{"formula": "ordered HfSnSe₃.₅S₀.₅", "sg": "Cm", "xc": "r²SCAN+D3(BJ)-ATM", "remark": "doubtful: it includes the strain energy of another functional's geometry", "enthalpy of mixing ΔH_mix from the P3m1 end members HfSnS₄ and HfSnSe₄ [meV/atom]": -8.403}